First-principles data

* Sr3Ti2SnO9 in P4/mmm, +2.4% uniaxial strain along [100], other dimensions held: DFT-PBE nearest-neighbor distance averaged over all atoms 2.149 Å, minimum distance from O to its nearest neighbors 1.940 Å, longest O bond length in the first coordination shell 2.093 Å
* NiAg2Cu4 in I4mm, -4.5% biaxial strain in the (001) plane, other dimensions held: DFT-PBEsol nearest-neighbor distance averaged over all atoms 2.441 Å, minimum distance from Ni to its nearest neighbors 2.367 Å, longest Ni bond length in the first coordination shell 2.368 Å
* NbWSe4, 2D slab, +1% biaxial strain in its plane: DFT-PBE nearest-neighbor distance averaged over all atoms 2.568 Å, geometric thickness (center to center of the outermost atoms) 3.383 Å, minimum distance from W to its nearest neighbors 2.553 Å, longest W bond length in the first coordination shell 2.578 Å
* Cu2In in P63/mmc, on the lattice of Au2In: DFT-PBE nearest-neighbor distance averaged over all atoms 2.834 Å, mean distance between the Cu site and its first-shell neighbors 3.070 Å
* ordered ZnS0.5Se0.5 in Cm, +3.6% shear strain between [001] and [010]: DFT-PBEsol nearest-neighbor distance averaged over all atoms 2.351 Å, minimum distance from Zn to its nearest neighbors 2.320 Å, longest Zn bond length in the first coordination shell 2.442 Å
* CaAgAs in P63/mmc, on the lattice of SrAgAs: DFT-PBEsol nearest-neighbor distance averaged over all atoms 2.835 Å, ⟨d_NN⟩ (Ca site, 12-fold coordination) 3.320 Å
* ordered ZrS1.25Se0.75, 2D slab, +1.6% biaxial strain in its plane: DFT-PBEsol nearest-neighbor distance averaged over all atoms 2.587 Å, geometric thickness (center to center of the outermost atoms) 3.234 Å, minimum distance from S to its nearest neighbors 2.549 Å, longest S bond length in the first coordination shell 2.567 Å
* Co3Ni4Cu3 in P3m1, -3% biaxial strain in the (0001) plane, other dimensions held: DFT-PBEsol nearest-neighbor distance averaged over all atoms 2.390 Å, minimum distance from Co to its nearest neighbors 2.378 Å, longest Co bond length in the first coordination shell 2.498 Å
* Ga3Al3N3As2P in P31m, -3.6% biaxial strain in the (0001) plane, other dimensions held: DFT-PBEsol nearest-neighbor distance averaged over all atoms 2.016 Å, minimum distance from As to its nearest neighbors 2.308 Å, longest As bond length in the first coordination shell 2.389 Å
* Fe2PtNi5 in Pmm2, +3% uniaxial strain along [001], other dimensions held: DFT-PBEsol nearest-neighbor distance averaged over all atoms 2.503 Å, minimum distance from Ni to its nearest neighbors 2.490 Å, longest Ni bond length in the first coordination shell 2.614 Å
* VPtSe2Te2 in P2/m, on the lattice of TaPtSe2Te2: PBE+D3(BJ) nearest-neighbor distance averaged over all atoms 2.599 Å, ⟨d_NN⟩ (V site, 6-fold coordination) 2.608 Å
* ordered Hf0.5Zr0.5S2 in P-3m1, +2.4% biaxial strain in the (0001) plane, other dimensions held: PBE+D3(BJ) nearest-neighbor distance averaged over all atoms 2.566 Å, minimum distance from Zr to its nearest neighbors 2.572 Å, longest Zr bond length in the first coordination shell 2.572 Å